First-principles data

formula; system; functional; remark; lowest-formation-energy charge state with the Fermi level at the valence band edge of 4H-SiC [e]; q(EF = EC), 4H-SiC [e]
interstitial carbon near the interfaces of SiO₂ on the polar basal faces of 4H-SiC; 2.2 Å inside the a-SiO₂ layer, measured from interface 2 with the C-face (0001̄) of 4H-SiC, charge +2: bonded to 2 O + 1 Si, charge -2: bonded to 1 O + 2 Si; TASK; "one site in one model; shallow levels aren't counted; includes a wider rearrangement of the stack"; 1; 0.00